Computed values

parallel heterobilayer of HfSe2 on GaSe with AbbA CaB stacking, registry given bottom first, anions in caps, strained to a shared lattice constant a by r2SCAN+rVV10 (remark: not checked against measurements) => total-energy difference E_tot − E_tot(AbbA BcA) 12.13 meV per unit cell, interlayer separation measured between the facing planes of atoms 3.282 Å, Δφ (electrostatic potential in vacuum, above minus below) 29.1 mV, interlayer shear phonon frequency with the layers treated as rigid 10.7 cm⁻¹, wavenumber of the rigid-layer breathing mode 24.7 cm⁻¹, electron transfer between the layers (positive when the upper layer gains electrons) -0.87 ×10¹² cm⁻²
parallel bilayer of ZrS2 on GaSe with its upper layer shifted 5/6 of the cell's long diagonal from AbbA AbC stacking, sites lettered from the bottom, anions in capitals, strained to a common lattice, AbbA BcA is at 1/3 by r2SCAN+rVV10 (remark: not checked against measurements) => total-energy difference E_tot − E_tot(AbbA BcA) 45.73 meV per unit cell, interlayer separation measured between the facing planes of atoms 3.497 Å, Δφ (electrostatic potential in vacuum, above minus below) -99.7 mV